First-principles data

When NbPtSi (space group No. 62) is calculated with vdW-DF2, the density of electronic states g(E) within roughly 0.4 eV on either side of the Fermi level is 0.617 states/eV per atom.